DFT results

α-quartz SiO$_{2}$ (10$\bar{1}$0) slab, vicinal silanol coverage 7.6 nm⁻², etch step (*O)3Si(OH) + HF(g) + NH3(g) → (*O)2SiF(OH) + *OH + NH3(g) (HF breaking the Si-O back bond, with NH3 as the proton's relay), 1.31 nm² slab model by transition-state theory on rev-vdW-DF2//r2SCAN+rVV10 (remark: r2SCAN+rVV10 missed its lab check on barriers; a higher saddle may lie on the way; a proton is already shared or passed in the adsorbed state; the products lie above the transition state) -> log10 of the rate constant in s⁻¹ for passage from the adsorbed state through the TS at 25 °C -17.8, log10 of the rate constant in s⁻¹ for passage from the adsorbed state through the TS at 250 °C -4.6, log10 of the rate constant in s⁻¹ for passage from the adsorbed state through the TS at 600 °C 2.6
β-Si$_{3}$N$_{4}$(0001) with respective NH$_{2}$ and NH surface densities of 6.0 and 6.0 nm⁻², reaction N-ZrCl2(NH2)* + NH3 → N-ZrCl(NH2)2* + HCl (co-reactant's ligand exchange; following N-H* + ZrCl4 → N-ZrCl3* + HCl and then N-ZrCl3* + NH3 → N-ZrCl2(NH2)* + HCl; the grafted Zr is bonded to one N and three NH2 of the surface), lateral cell size 1.50 nm² by transition-state theory on RPBE//r2SCAN+rVV10 (remark: r2SCAN+rVV10 missed its lab check on barriers; the products lie above the transition state) -> lg(k/s⁻¹) for passage over the barrier from the adsorbed state at 300 °C -0.4, lg(k/s⁻¹) for passage over the barrier from the adsorbed state at 400 °C 1.3
otherwise unpassivated Ge(001)-(2×1), reaction BCl2* → BCl* + Cl* (decomposition of an adsorbed fragment; the group's Cl moves to a surface Ge atom that is three or more bonds from its site, and its B atom bonds to a surface Ge atom that is bonded to its site) at neighbouring atoms of two dimers in one row (Ge-BCl2 and Ge-Cl), lateral cell area of 2.56 nm² by transition-state theory on rev-vdW-DF2//r2SCAN+rVV10 (remark: r2SCAN+rVV10 missed its lab check on barriers) -> log k (base 10, s⁻¹), 300 °C 4.6, log k (base 10, s⁻¹), 400 °C 5.7, log k (base 10, s⁻¹), 500 °C 6.6
monoclinic HfO$_{2}$($\bar{1}$11) ALD starting surface with 2.3 terminal hydroxyls and 2.3 bridging hydroxyls (OH) per nm², reaction O-H* + FeCp2 → O-Fe(C5H5)* + CpH (first ligand exchange), lateral cell area of 1.31 nm² by transition-state theory on ωB97M-V//r2SCAN+rVV10 (remark: r2SCAN+rVV10 missed its lab check on barriers; a spin crossing wasn't calculated; its electronic state is in doubt; the path was followed in a higher electronic state) -> common logarithm of the rate constant in s⁻¹ for the adsorbed reactant to cross the barrier at 100 °C -12.0, common logarithm of the rate constant in s⁻¹ for the adsorbed reactant to cross the barrier at 200 °C -6.6, common logarithm of the rate constant in s⁻¹ for the adsorbed reactant to cross the barrier at 300 °C -3.1, common logarithm of the rate constant in s⁻¹ for the adsorbed reactant to cross the barrier at 400 °C -0.6